When hexagonal La<sub>3</sub>Y<sub>2</sub>Pt<sub>3</sub> (P6<sub>3</sub>/mcm) is calculated with r²SCAN, the volume is 26 Å³/atom.
When Ca2Th5N6Cl2F4 (R-3m) is calculated with r2SCAN+rVV10, the formation energy is -2.8 eV/atom.
We ran HSE06 on Zn5Re2N8 (P-4) and found that its calculated band gap is 2.1 eV.
We ran r2SCAN+rVV10 on the (001) surface of FrScO2 (P4/nmm) and found that its surface energy is 0.2 J/m2.
We ran r2SCAN+rVV10 on a (10-10)-oriented hexagonal La<sub>2</sub>Th surface (P6/mmm) and found that its work function is 3.0 eV.
We ran r2SCAN+D4 on orthorhombic GaTeI (Pnma) and found that its density is 5.07 g/cm³ and its energy above competing phases is -37 meV/atom. As measured, GaTeI (phase not stated) has a density of 4.75 g/cm³.
When tetragonal TlIn<sub>3</sub>P<sub>4</sub>S<sub>16</sub> (P-4) is calculated with HSE06+D3, the formation energy is -0.4 eV/atom.
When HfCoSi (Pnma) is calculated with r²SCAN, the density is 10.25 g/cm³, the cohesive energy is 6.06 eV/atom and the states at Fermi level is 0.40 per eV per atom.